Calculated properties

When vanadium substituting for silicon neighboring beryllium substituting for silicon in 4H-SiC (4H polytype, charge -2, spin 1/2, on the hexagonal site of Si and the quasi-cubic site of Si, about Cs symmetry, nucleus: Si with 4 C at 1.85 to 1.89 Å, 3.15 Å from the atom with the most spin, mean of 2 alike) is calculated with hybrid DFT (HSE06) (remark: the isotropic part lacks core polarization), the ²⁹Si isotropic hyperfine coupling constant is -19.0 MHz and the anisotropic part b of the silicon-29 hyperfine interaction (where A∥ = a + 2b) is -1.26 MHz. We ran PBEsol on HSE06 geometries on Ga on Si's site next to interstitial Mn in diamond cubic Si (Fd-3m) (charge 0, spin 2, about Cs symmetry, nucleus: Si with 3 Si at 2.34 to 2.39 Å, 1 Ga at 2.45 Å and 1 Mn at 2.77 Å, 2.77 Å from the atom with the most spin) (remark: the isotropic part lacks core polarization) and found that its ²⁹Si isotropic hyperfine coupling constant is -5.66 MHz and its anisotropic part b of the silicon-29 hyperfine interaction (where A∥ = a + 2b) is -1.23 MHz.